Al₂GaInO₆ in R3̄, no. 148 by HISS -> theoretical band gap 6.11 eV
WYN₃ in Pm, no. 6 by B1WC -> theoretical band gap 1.92 eV
HfAu4 in I4/m, +1% uniaxial strain along [001] by r2SCAN meta-GGA -> frequency of the lowest Γ-point optical mode (negative values denote imaginary frequencies) 71.65 cm-1
BiCaS₂Br in C2/m, no. 12 by GW (G₀W₀@PBE) -> theoretical lowest direct bandgap 3.224 eV
NiAs-type scandium monotelluride in P6₃/mmc, no. 194, +1% uniaxial deformation along [11̄00] by AM05 (remark: doubtful) -> Fermi-surface average of vF 2.902 10⁵ m/s
aluminium phosphide in P4₂/mnm, no. 136 by evGW@r2SCAN -> theoretical band gap 2.95 eV [experiment: AlP (F-43m): band gap = 2.45 eV (300 K, indirect)]
In₂NbTi₃ in P4/mmm, no. 123, under 10 GPa pressure by HSE06 hybrid DFT -> frequency of the lowest Γ-point optical mode (negative values denote imaginary frequencies) 103.5 cm-1
InVO₃ in R3̄, no. 148 by MS-B86bl (remark: doubtful: it includes the strain energy of another functional's geometry) -> enthalpy of formation -1.83 eV atom⁻¹
CoCaLiH₆ in F4̄3m, no. 216, biaxial ε∥ = -2%, (110) plane by DFT (PBEsol) -> frequency of the lowest Γ-point optical mode (negative values denote imaginary frequencies) 190.0 cm-1, average high-frequency dielectric constant 4.664, directionally averaged long-wavelength refractive index 2.159
rutile SnO2 in P42/mnm, +3.6% shear strain between [001] and [110] by rev-vdW-DF2 -> ΔE vs. the undeformed cell 4.437 meV/atom, shear stress component 3.184 GPa
BeO in P42/mnm, +2.4% biaxial strain in the (100) plane, other dimensions held by HSE06 hybrid DFT -> theoretical band gap 8.58 eV [experiment: unstrained BeO (wurtzite, P63mc): band gap = 10.63 eV (77 K, direct)]
sodium tetrachloroindate in I4̄, no. 82 by r2SCAN meta-GGA -> average high-frequency dielectric constant 2.345, directionally averaged long-wavelength refractive index 1.531, optical anisotropy Δn (ne − no) -0.019
AsInO₃ in Pna2₁, no. 33 by DFT (PBEsol) -> bulk modulus B0 98 GPa
Zn₂Mg₄Te₃S₃ in P1, no. 1 by r2SCAN meta-GGA -> theoretical band gap 2.40 eV
ZnNiBaAs₂ in I4̄m2, no. 119 by DFT (PBEsol) -> ρλ perpendicular to the c-axis 12.59 10⁻¹⁶ Ω m², ρλ figure of merit for c-axis transport 22.16 10⁻¹⁶ Ω m², Poisson's ratio (Voigt–Reuss–Hill average) 0.319, longitudinal sound velocity vl (polycrystalline) 3.871 km s⁻¹, isotropic aggregate VS 1.994 km s⁻¹, Debye temperature from elastic constants 243.9 K
InGaAl2P4 in Cm by r2SCAN meta-GGA (remark: without LO-TO splitting) -> highest phonon wavenumber at q = 0 (without LO–TO splitting) 445 cm-1
Cu4Al in C2/m by SevenNet-l3i5 (machine-learned potential) -> enthalpy of formation -0.17 eV atom⁻¹
SnZr₄C₂Se in P6̄m2, no. 187 by r2SCAN meta-GGA -> cell parameter a 3.431 angstrom, c-axis lattice parameter 13.61 angstrom, crystal density 7.024 g/cm^3, average nearest-neighbor distance 2.483 angstrom
Sn₂Au₂CuAg₃ in Amm2, no. 38, using the Ag₃CuNi₂Sn₂ cell parameters by DFT-LDA -> density of states within about 0.2 eV of the Fermi energy 0.243 states/eV per atom
Al₃PAsSb in C222, no. 21 by DFT (PBEsol) -> enthalpy of formation -0.33 eV atom⁻¹
Zn₂HgMgS₄ in R3m, no. 160, biaxial ε∥ = -2.4%, (0001) plane by DD-RSH-CAM -> theoretical band gap 2.42 eV
WLu₃Y₃O₁₂ in R3, no. 146 by BLYP (remark: doubtful: it includes the strain energy of another functional's geometry) -> enthalpy of formation -3.49 eV atom⁻¹
ScLaAs in P4/nmm, no. 129 by HSE06 hybrid DFT -> frequency of the lowest Γ-point optical mode (negative values denote imaginary frequencies) 90.76 cm-1
MgCdS2 in R3m, +1.5% biaxial strain in the (0001) plane, other dimensions held by PBEsol+D3(BJ) -> theoretical lowest direct bandgap 1.963 eV